Calculated properties

formula	space group	theory	result
Mg-Ru compound Mg4Ru	I4/m	r²SCAN	formation energy per atom 0.0 eV/atom
Bi2Mo2O7(TeO3)2	P-1	r²SCAN	NN Mo–O separation 1.73 Å; NN Te–O separation 1.87 Å; NN Bi–O separation 2.23 Å
C17H17N3O2	Pc	r²SCAN+rVV10	effective electron mass in the c direction 1.6 mₑ; conduction-band effective mass along b 12 mₑ
Y4GeAs2Se	P2/m	r²SCAN	K_0 77 GPa
Ca-Ni-Ga compound CaNiGa5	P4/mmm	r²SCAN	real part of the relative permittivity at 633 nm -9.9; ε″(633 nm) 29
Sr-Zn compound SrZn5	P6/mmm	r²SCAN	real part of the relative permittivity at 633 nm -5.0; ε″(633 nm) 25
Th-Sc-Ni compound Th2ScNi2	P4/mbm	r²SCAN	hyperbolic bandwidth 0.00 eV; mean ε2 over 800–2500 nm (interband only, no Drude term) 54
C12H18Cl2N2PdS	P-1	r²SCAN+rVV10 shifted to the HSE06 gap	RI at 589 nm (39° from the c axis) 1.76; n(589 nm) at 43° from the a axis 1.86; 589 nm refractive index along an indicatrix axis inclined at 41° to b 1.92
Pd12Au3Sb (palladium gold antimonide)	P4/mmm	r²SCAN	atomic volume 16 Å^3/atom
Np-In compound NpIn7	Fm-3m	r²SCAN	calculated band gap in the presence of spin-orbit coupling 0.00 eV
BaIr2GaAs	I4mm	r²SCAN	resistivity × MFP, worst axis 39.8 ×10⁻¹⁶ Ω m²
K3AgAu2Cl9 (potassium silver gold chloride)	P-3m1	r²SCAN+rVV10	average Bader volume of K 23.2 Å3; average Bader volume of Ag 15.9 Å3; average Bader volume of Au 17.4 Å3; average Bader volume of Cl 29.2 Å3
LiCrW2O8 (lithium chromium tungsten oxide)	C2/c	r²SCAN+U	valence-band hole effective mass at an angle of 9° to the reciprocal axis c* 4.6 mₑ; effective mass of holes at 9° to the a-axis 24 mₑ; hole effective mass along b 37 mₑ
Rb2Co2PaO6 (rubidium cobalt protactinium oxide)	Cm	HSE	calculated band gap 2.2 eV
CaYbFeN2 (calcium ytterbium iron nitride)	C2/m	r²SCAN	magnetic moment per atom 0.0 μB per atom
BiB2O4(OH)	P31	r²SCAN	average Bader charge of Bi 2.07 e; average Bader charge of H 0.59 e; average Bader charge of B 2.44 e; average Bader charge of O -1.51 e